First-principles data

Crystal, Space group, System, Method, Remark, Isotropic ²⁹Si hyperfine coupling a [MHz], Axial ²⁹Si hyperfine coupling b (A∥ = a + 2b) [MHz]
4H-SiC, P6₃mc, "gallium–oxygen complex (Ga_Si–Oᵢ), 4H polytype, charge 0, spin 1/2, on the quasi-cubic site of Si, about Cs symmetry, nucleus: Si with 4 C at 1.81 to 1.88 Å, 1.81 Å from the atom with the most spin, mean of 2 alike", r²SCAN on HSE06 geometries, the isotropic part lacks core polarization, 33.9, 1.01